DFT results

gas-phase reaction RhCl(CO)2 → RhCl(CO) + CO; PBE0-D3(BJ); d_reactant(Rh-C), leaving ligand 1.854 angstrom; Wiberg-Mayer bond order to the leaving group (total) 0.97; relaxed force constant of the breaking bond 308 N/m; net Bader charge on the leaving group in the reactant -0.08 e; ΔE_elec for dissociation into unrelaxed fragments 254 kJ mol⁻¹
gas-phase reaction RhCp(CO)(PF3) → RhCp(PF3) + CO; PBE0-D3(BJ); d_reactant(Rh-C), leaving ligand 1.845 angstrom; Wiberg-Mayer bond order to the leaving group (total) 1.04; relaxed force constant of the breaking bond 343 N/m; net Bader charge on the leaving group in the reactant -0.15 e; ΔE_elec for dissociation into unrelaxed fragments 265 kJ mol⁻¹